Simulation summary

Q: What does LC-ωPBE-D3(BJ)/SMD//B3LYP-D4 with no outer waters give for the aqueous conversion of [CeF4(H2O)4] (dodecahedral, singlet) to [CeF4(H2O)3] (pentagonal bipyramidal, singlet) (equation balanced using liquid H2O) (remark: not checked against measurements)?
A: The standard free energy change ΔG° at 25 °C is -12.2 kJ mol⁻¹.

Q: What does LC-ωPBE-D3(BJ)/SMD//B3LYP-D4 with no outer waters give for the aqueous conversion of [Se(OH)3]⁺ (trigonal pyramidal, singlet) to [Se(OH)3(H2O)]⁺ (seesaw, singlet) (equation balanced using liquid H2O) (remark: not checked against measurements)?
A: The standard free energy change ΔG° at 25 °C is 9.0 kJ mol⁻¹.